Relaxed structures from a DFT study of interstitial Ni at the Ga core of the Lomer edge dislocation in GaAs (F-43m)

They can include metastable forms and reference structures, such as a clean host or a free molecule. Learned potentials proposed many of the starting structures, and made any amorphous part.

The defect in the dipole's cell (As280Ga280Ni, charge -2), relaxed in r2SCAN:
561
Lattice="19.9079 -20.1493 -2.0116 19.9108 20.1493 1.9971 0 0 16.0337" pbc="T T T"
Ga 19.917 -17.998 -0.008
As 21.998 -16.553 -0.009
As 18.065 -16.483 -0.005
Ga 24.433 -12.284 -0.011
Ga 20.448 -12.231 -0.006
Ga 16.546 -12.134 -0.006
Ga 12.632 -11.974 -0.004
As 26.514 -10.899 -0.011
As 22.462 -10.801 -0.006
As 10.617 -10.666 -0.003
As 14.638 -10.67 -0.004
As 18.533 -10.743 -0.006
Ga 8.635 -6.668 -0.003
Ga 12.605 -6.668 -0.004
Ga 16.506 -6.554 -0.005
Ga 20.383 -6.469 -0.007
Ga 24.4 -6.467 -0.008
Ga 28.49 -6.4 -0.01
Ga 32.562 -6.399 -0.01
As 10.62 -5.358 -0.003
As 6.726 -5.219 -0.003
As 14.509 -5.215 -0.004
As 18.368 -5.033 -0.005
As 22.335 -5.025 -0.008
As 26.377 -4.981 -0.006
As 34.675 -4.98 -0.014
As 30.525 -4.882 -0.01
Ga 9.405 -1.23 -0.005
Ga 11.851 -1.208 -0.003
Ga 5.379 -0.895 -0.002
Ga 15.715 -0.828 -0.005
Ga 1.492 -0.744 0
Ga 19.715 -0.738 -0.007
Ga 23.75 -0.696 -0.005
Ga 37.293 -0.697 -0.015
Ga 27.8 -0.628 -0.01
Ga 33.244 -0.628 -0.011
Ga 7.986 1.863 1.949
As 10.759 3.078 1.854
As 19.538 -19.4 1.997
Ga 18.299 -15.076 1.999
Ga 22.246 -15.135 1.997
As 20.331 -13.65 2
As 24.335 -13.735 1.995
As 16.474 -13.509 1.999
Ga 22.469 -9.357 1.998
Ga 26.51 -9.411 1.994
Ga 10.618 -9.324 2.002
Ga 14.631 -9.325 2
Ga 18.536 -9.35 1.999
As 8.608 -8.008 2.002
As 12.627 -8.008 2.002
As 16.581 -7.923 2
As 20.48 -7.894 1.998
As 24.48 -7.93 1.997
As 28.51 -7.897 1.995
Ga 10.623 -4.028 2.002
Ga 6.847 -3.855 1.997
Ga 14.395 -3.849 1.998
Ga 18.178 -3.62 2.001
Ga 22.149 -3.593 1.997
Ga 26.243 -3.521 1.998
Ga 34.804 -3.52 1.992
Ga 30.524 -3.378 1.995
As 8.8 -2.511 1.999
As 12.441 -2.504 1.997
As 5.091 -2.237 2.03
As 16.13 -2.213 2.003
As 20.066 -2.144 1.998
As 24.076 -2.118 2
As 36.972 -2.118 1.99
As 28.228 -2.014 1.995
As 32.819 -2.014 1.994
Ga 13.122 1.935 1.966
Ga 3.991 2.108 2.014
Ga 17.217 2.105 1.994
Ga 21.214 2.151 1.999
Ga 25.117 2.217 1.995
Ga 35.93 2.218 1.992
Ga 28.791 2.674 1.997
Ga 32.257 2.674 1.99
As 6.146 3.48 2.006
As 15.053 3.478 1.992
As 19.128 3.591 1.999
As 23.07 3.663 1.996
As 26.772 3.935 1.997
As 34.277 3.936 1.992
As 30.525 4.275 1.994
Ga 8.604 7.707 1.991
Ga 12.662 7.738 2.011
Ga 16.722 7.869 2.004
Ga 20.7 7.917 1.998
Ga 24.6 8.015 1.997
Ga 28.514 8.174 1.995
As 10.623 9.23 2.002
As 14.652 9.273 2.01
As 18.69 9.352 1.999
As 22.615 9.406 1.998
As 26.508 9.478 1.995
Ga 24.639 13.592 1.995
Ga 16.745 13.686 2.001
Ga 20.758 13.676 1.998
As 18.809 15.125 1.999
As 22.774 15.11 1.996
Ga 10.607 4.569 3.949
Ga 19.94 -17.997 4
As 22.036 -16.561 3.999
As 18.081 -16.486 4.003
Ga 24.432 -12.286 4
Ga 20.448 -12.232 4.004
Ga 16.546 -12.133 4.003
Ga 12.631 -11.974 4.005
As 26.517 -10.909 3.993
As 22.462 -10.802 4.003
As 10.616 -10.666 4.006
As 14.638 -10.67 4.005
As 18.533 -10.743 4.003
Ga 8.634 -6.665 4.006
Ga 12.604 -6.666 4.006
Ga 16.504 -6.552 4.003
Ga 20.383 -6.469 4.002
Ga 24.401 -6.469 4.001
Ga 28.49 -6.402 4
Ga 32.561 -6.402 3.999
As 10.62 -5.356 4.007
As 6.728 -5.213 4.005
As 14.507 -5.212 4.003
As 18.367 -5.033 4.004
As 22.336 -5.026 4.001
As 26.377 -4.982 4.003
As 34.674 -4.981 3.996
As 30.525 -4.883 3.999
Ga 9.408 -1.223 3.992
Ga 11.845 -1.216 3.996
Ga 5.541 -0.809 4.012
Ga 15.693 -0.812 4.002
Ga 1.521 -0.739 4.01
Ga 19.708 -0.736 4.001
Ga 23.747 -0.696 4.003
Ga 37.303 -0.695 3.994
Ga 27.799 -0.628 3.998
Ga 33.248 -0.627 3.998
As 7.741 0.53 3.997
As 13.505 0.541 3.984
As 3.658 0.696 4.012
As 17.572 0.7 4
As 21.602 0.75 4.004
As 25.619 0.842 4
As 35.433 0.842 3.998
As 29.281 1.336 4.001
As 31.77 1.337 3.995
Ga 6.385 4.91 4.011
Ga 14.842 4.91 3.998
Ga 18.894 5.011 4.004
Ga 22.843 5.072 4
Ga 26.681 5.306 4.001
Ga 34.371 5.307 3.996
Ga 30.527 5.574 3.998
As 8.581 6.18 3.983
As 12.647 6.185 3.983
As 16.806 6.412 4.005
As 20.81 6.497 4.001
As 24.668 6.639 4.002
As 28.519 6.84 3.999
As 32.534 6.841 3.998
Ga 10.619 10.734 4.005
Ga 14.645 10.751 4.013
Ga 18.678 10.793 4.005
Ga 22.61 10.799 4.003
Ga 26.517 10.823 4
As 16.672 12.228 4.008
As 24.565 12.225 4.001
As 12.636 12.253 4.007
As 20.666 12.255 4.004
Ga 22.949 16.511 4.009
Ga 18.989 16.555 4.005
As 21.073 18.002 4.005
As 19.544 -19.398 6.004
Ga 18.303 -15.077 6.007
Ga 22.255 -15.137 6.003
As 20.336 -13.653 6.007
As 24.344 -13.741 6.003
As 16.477 -13.511 6.006
Ga 22.468 -9.356 6.006
Ga 26.513 -9.42 6.002
Ga 10.617 -9.322 6.01
Ga 14.629 -9.324 6.009
Ga 18.535 -9.348 6.006
As 8.608 -8.006 6.011
As 12.626 -8.006 6.011
As 16.58 -7.922 6.008
As 20.479 -7.893 6.006
As 24.482 -7.934 6.004
As 28.511 -7.904 6.002
Ga 10.619 -4.012 6.005
Ga 6.848 -3.848 6.007
Ga 14.392 -3.848 6.007
Ga 18.174 -3.617 6.007
Ga 22.148 -3.592 6.005
Ga 26.242 -3.52 6.006
Ga 34.807 -3.518 5.999
Ga 30.524 -3.378 6.002
As 8.794 -2.494 6.002
As 12.444 -2.497 6.004
As 5.115 -2.208 6.011
As 16.123 -2.207 6.006
As 20.063 -2.142 6.006
As 24.074 -2.118 6.008
As 36.977 -2.116 5.998
As 28.227 -2.013 6.003
As 32.821 -2.012 6.002
Ga 8.181 1.911 6.006
Ga 13.067 1.901 5.999
Ga 4.044 2.103 6.014
Ga 17.189 2.103 6.004
Ga 21.202 2.151 6.007
Ga 25.112 2.218 6.004
Ga 35.941 2.219 6.001
Ga 28.791 2.673 6.006
Ga 32.261 2.674 5.999
As 10.62 3.081 5.994
As 6.234 3.464 6.011
As 15.001 3.467 6.004
As 19.107 3.588 6.008
As 23.061 3.663 6.004
As 26.77 3.934 6.005
As 34.283 3.935 6
As 30.526 4.273 6.002
Ga 8.607 7.689 6
Ga 12.631 7.689 5.998
Ga 16.711 7.861 6.009
Ga 20.695 7.916 6.006
Ga 24.598 8.015 6.006
Ga 28.513 8.174 6.004
As 10.619 9.217 6.004
As 14.629 9.244 6.006
As 18.682 9.346 6.007
As 22.611 9.405 6.006
As 26.506 9.478 6.005
Ga 24.643 13.595 6.004
Ga 16.745 13.685 6.012
Ga 20.757 13.675 6.01
As 18.81 15.125 6.011
As 22.774 15.108 6.014
Ga 19.94 -17.997 8.008
As 22.036 -16.561 8.007
As 18.081 -16.486 8.011
Ga 24.432 -12.286 8.006
Ga 20.448 -12.232 8.01
Ga 16.547 -12.134 8.01
Ga 12.631 -11.975 8.013
As 26.517 -10.909 8.009
As 22.462 -10.802 8.009
As 10.616 -10.666 8.013
As 14.638 -10.671 8.012
As 18.533 -10.743 8.01
Ga 8.636 -6.66 8.014
Ga 12.6 -6.659 8.013
Ga 16.503 -6.551 8.012
Ga 20.381 -6.468 8.01
Ga 24.4 -6.469 8.007
Ga 28.49 -6.402 8.005
Ga 32.562 -6.401 8.003
As 10.617 -5.343 8.013
As 6.73 -5.209 8.013
As 14.507 -5.21 8.013
As 18.365 -5.031 8.011
As 22.335 -5.026 8.008
As 26.376 -4.982 8.009
As 34.675 -4.981 8.001
As 30.525 -4.883 8.005
Ga 9.403 -1.226 8.013
Ga 11.839 -1.228 8.014
Ga 5.548 -0.815 8.015
Ga 15.692 -0.818 8.012
Ga 1.53 -0.734 8.017
Ga 19.705 -0.736 8.01
Ga 23.744 -0.695 8.011
Ga 37.308 -0.693 8.001
Ga 27.798 -0.627 8.007
Ga 33.251 -0.626 8.006
As 7.745 0.532 8.015
As 13.495 0.531 8.012
As 3.671 0.699 8.017
As 17.565 0.701 8.01
As 21.598 0.75 8.012
As 25.617 0.842 8.007
As 35.437 0.843 8.005
As 29.281 1.336 8.009
As 31.771 1.337 8.003
Ga 10.62 4.612 8.013
Ga 6.401 4.906 8.015
Ga 14.835 4.905 8.012
Ga 18.889 5.011 8.013
Ga 22.84 5.071 8.009
Ga 26.68 5.306 8.009
Ga 34.373 5.307 8.004
Ga 30.527 5.573 8.006
As 8.586 6.192 8.014
As 12.652 6.195 8.012
As 16.799 6.407 8.013
As 20.807 6.495 8.009
As 24.667 6.638 8.009
As 28.519 6.839 8.007
As 32.535 6.84 8.006
Ga 10.618 10.723 8.013
Ga 14.632 10.73 8.014
Ga 18.674 10.791 8.011
Ga 22.61 10.799 8.01
Ga 26.517 10.824 8.009
As 12.633 12.245 8.013
As 16.662 12.217 8.012
As 24.565 12.226 8.009
As 20.664 12.253 8.013
Ga 22.972 16.533 8.01
Ga 18.997 16.56 8.012
As 21.082 18.007 8.012
As 19.539 -19.4 10.011
Ga 18.3 -15.076 10.015
Ga 22.247 -15.135 10.01
As 20.331 -13.651 10.014
As 24.335 -13.735 10.01
As 16.474 -13.51 10.014
Ga 22.468 -9.357 10.013
Ga 26.51 -9.411 10.009
Ga 10.618 -9.322 10.017
Ga 14.63 -9.324 10.015
Ga 18.535 -9.349 10.014
As 8.609 -8.005 10.016
As 12.627 -8.006 10.014
As 16.58 -7.922 10.016
As 20.48 -7.894 10.013
As 24.48 -7.93 10.012
As 28.51 -7.898 10.009
Ga 10.619 -4.012 10.022
Ga 6.848 -3.848 10.02
Ga 14.392 -3.849 10.019
Ga 18.174 -3.617 10.015
Ga 22.148 -3.592 10.012
Ga 26.242 -3.52 10.013
Ga 34.808 -3.518 10.005
Ga 30.525 -3.378 10.009
As 8.794 -2.493 10.023
As 12.444 -2.497 10.024
As 5.115 -2.208 10.02
As 16.123 -2.208 10.018
As 20.063 -2.142 10.013
As 24.074 -2.118 10.015
As 36.978 -2.116 10.004
As 28.227 -2.013 10.01
As 32.822 -2.013 10.009
Ga 8.182 1.91 10.025
Ga 13.067 1.901 10.025
Ga 4.045 2.104 10.02
Ga 17.189 2.103 10.016
Ga 21.202 2.151 10.016
Ga 25.112 2.218 10.012
Ga 35.941 2.218 10.009
Ga 28.791 2.673 10.014
Ga 32.261 2.673 10.008
As 10.619 3.082 10.033
As 6.235 3.463 10.02
As 15.001 3.467 10.019
As 19.107 3.588 10.017
As 23.061 3.662 10.013
As 26.77 3.934 10.013
As 34.283 3.935 10.008
As 30.526 4.273 10.011
Ga 8.608 7.689 10.027
Ga 12.631 7.689 10.028
Ga 16.711 7.86 10.017
Ga 20.695 7.915 10.013
Ga 24.597 8.014 10.013
Ga 28.514 8.173 10.011
As 10.619 9.217 10.022
As 14.629 9.243 10.022
As 18.681 9.345 10.013
As 22.611 9.404 10.013
As 26.506 9.477 10.012
Ga 24.645 13.599 10.011
Ga 16.747 13.686 10.012
Ga 20.764 13.683 10.013
As 18.812 15.127 10.013
As 22.782 15.119 10.012
Ga 19.919 -17.998 12.016
As 22.001 -16.553 12.015
As 18.067 -16.484 12.019
Ga 24.433 -12.284 12.016
Ga 20.448 -12.231 12.018
Ga 16.546 -12.133 12.018
Ga 12.632 -11.974 12.021
As 26.514 -10.899 12.014
As 22.461 -10.801 12.018
As 10.617 -10.665 12.021
As 14.638 -10.67 12.019
As 18.533 -10.743 12.018
Ga 8.634 -6.665 12.022
Ga 12.605 -6.666 12.019
Ga 16.504 -6.552 12.021
Ga 20.383 -6.47 12.017
Ga 24.4 -6.467 12.016
Ga 28.49 -6.4 12.015
Ga 32.563 -6.399 12.012
As 10.62 -5.356 12.019
As 6.728 -5.213 12.022
As 14.508 -5.212 12.023
As 18.368 -5.033 12.018
As 22.335 -5.025 12.016
As 26.377 -4.981 12.018
As 34.675 -4.98 12.009
As 30.526 -4.882 12.014
Ga 9.408 -1.223 12.034
Ga 11.846 -1.218 12.032
Ga 5.543 -0.807 12.019
Ga 15.693 -0.813 12.022
Ga 1.521 -0.739 12.023
Ga 19.709 -0.737 12.018
Ga 23.747 -0.696 12.019
Ga 37.304 -0.695 12.009
Ga 27.799 -0.628 12.014
Ga 33.249 -0.628 12.014
As 7.744 0.533 12.036
As 13.505 0.54 12.04
As 3.658 0.696 12.022
As 17.572 0.7 12.02
As 21.602 0.749 12.02
As 25.619 0.841 12.016
As 35.433 0.842 12.013
As 29.281 1.336 12.018
As 31.77 1.336 12.012
Ga 6.385 4.911 12.019
Ga 14.842 4.91 12.025
Ga 18.894 5.011 12.021
Ga 22.843 5.071 12.017
Ga 26.682 5.306 12.017
Ga 34.372 5.307 12.012
Ga 30.527 5.573 12.015
As 8.581 6.181 12.044
As 12.648 6.186 12.042
As 16.805 6.411 12.021
As 20.81 6.496 12.017
As 24.668 6.638 12.017
As 28.519 6.84 12.015
As 32.534 6.841 12.014
Ga 10.619 10.734 12.022
Ga 14.645 10.751 12.014
Ga 18.678 10.793 12.014
Ga 22.612 10.8 12.016
Ga 26.518 10.825 12.014
As 16.672 12.228 12.015
As 24.567 12.226 12.014
As 12.636 12.253 12.019
As 20.667 12.254 12.014
Ga 22.972 16.533 12.016
Ga 18.996 16.559 12.018
As 21.082 18.007 12.016
Ga 10.607 4.571 12.077
As 19.519 -19.399 14.02
Ga 18.299 -15.076 14.024
Ga 22.25 -15.133 14.02
As 24.346 -13.736 14.019
As 20.332 -13.65 14.023
As 16.474 -13.509 14.023
Ga 22.468 -9.357 14.022
Ga 26.509 -9.409 14.018
Ga 10.618 -9.324 14.026
Ga 14.63 -9.325 14.024
Ga 18.536 -9.35 14.023
As 8.608 -8.008 14.026
As 12.627 -8.008 14.024
As 16.581 -7.923 14.024
As 20.479 -7.894 14.022
As 24.479 -7.929 14.021
As 28.511 -7.897 14.019
Ga 10.624 -4.028 14.025
Ga 6.847 -3.855 14.03
Ga 14.395 -3.849 14.028
Ga 18.179 -3.621 14.022
Ga 22.15 -3.592 14.021
Ga 26.243 -3.52 14.022
Ga 34.805 -3.519 14.015
Ga 30.524 -3.379 14.019
As 8.801 -2.512 14.026
As 12.441 -2.504 14.032
As 5.092 -2.236 14
As 16.13 -2.213 14.021
As 20.066 -2.144 14.022
As 24.076 -2.118 14.024
As 36.972 -2.117 14.013
As 28.228 -2.014 14.019
As 32.819 -2.014 14.018
Ga 3.994 2.107 14.02
Ga 17.216 2.105 14.026
Ga 21.214 2.15 14.024
Ga 25.117 2.217 14.02
Ga 35.932 2.217 14.018
Ga 28.791 2.673 14.022
Ga 32.258 2.673 14.016
As 6.149 3.48 14.024
As 15.051 3.477 14.031
As 19.127 3.59 14.026
As 23.07 3.663 14.021
As 26.772 3.935 14.021
As 34.277 3.936 14.016
As 30.525 4.274 14.019
Ga 8.605 7.707 14.036
Ga 12.662 7.74 14.013
Ga 16.722 7.869 14.021
Ga 20.701 7.917 14.02
Ga 24.601 8.015 14.021
Ga 28.515 8.174 14.019
As 10.623 9.231 14.025
As 14.653 9.274 14.017
As 18.69 9.352 14.02
As 22.615 9.406 14.02
As 26.508 9.479 14.019
Ga 24.643 13.595 14.019
Ga 16.746 13.686 14.022
Ga 20.758 13.675 14.018
As 18.81 15.125 14.021
As 22.774 15.108 14.012
Ga 8.001 1.872 14.08
Ga 13.121 1.931 14.057
As 10.757 3.078 14.172
As 7.621 0.401 16.027
As 13.543 0.516 16.029
As 3.609 0.715 16.034
As 17.584 0.696 16.027
As 21.608 0.748 16.029
As 25.622 0.841 16.024
As 35.425 0.842 16.022
As 29.28 1.336 16.026
As 31.767 1.336 16.02
Ni 9.401 2.087 16.042
Ga 10.735 4.723 16.031
Ga 6.402 4.905 16.032
Ga 14.874 4.928 16.028
Ga 18.908 5.014 16.029
Ga 22.849 5.072 16.025
Ga 26.685 5.306 16.026
Ga 34.372 5.307 16.021
Ga 30.528 5.574 16.023
As 8.606 6.195 16.031
As 12.728 6.285 16.028
As 16.829 6.425 16.029
As 20.821 6.5 16.026
As 24.673 6.64 16.026
As 28.521 6.841 16.024
As 32.535 6.842 16.022
Ga 10.622 10.737 16.03
Ga 14.643 10.75 16.031
Ga 18.678 10.793 16.026
Ga 22.61 10.798 16.026
Ga 26.517 10.823 16.024
As 16.671 12.227 16.028
As 24.565 12.225 16.023
As 12.637 12.255 16.03
As 20.666 12.255 16.025
Ga 22.95 16.511 16.017
Ga 18.99 16.556 16.027
As 21.073 18.002 16.024
